Calculated properties

formula, system, theory, remark, "avg. ICOHP (Ir–Ir back bonds, intact), before modification, surface Ir binding 1 added S [eV]", "⟨ICOHP⟩ of intact Ir–Ir backbonds, after modification, surface Ir with 1 added S [eV]"
"initially bare Ir(111), after adsorbing 5.2 S per nm²", 0.76 nm² cell, r2SCAN+rVV10, from a provisional projection, -1.53, -1.41